Crystal	Symmetry	System	Theory	Calculated VBM–CBM gap [eV]
W3NbSe5Te3	P3m1, No. 156	ε_[0001] = +1.5%, uniaxial	HSE	0.0